Task: estimate the r2SCAN result for an O atom (bonded to 2 In and 1 Ga; 3.36 Å from the defect) (the higher in shift of 2 such) at interstitial H (charge +1; as a hydroxyl; nearest metals Zn at 2.4 Å, Zn at 2.4 Å, In at 2.5 Å, Ga at 2.6 Å and Ga at 2.9 Å) in amorphous InGaZnO4 (cooled at 3 K/ps) (remark: not checked against measurements; a learned potential made the glass; includes a lasting rearrangement of the glass; without the cell's charged background, about 0.2 eV higher per unit of positive charge; with the core hole its sign may differ).
Answer: initial-state O 1s binding-energy shift (relative to its element's mean in the defect-free film) -0.32 eV and initial-state O 1s binding-energy shift (relative to the same atom without the defect) 0.03 eV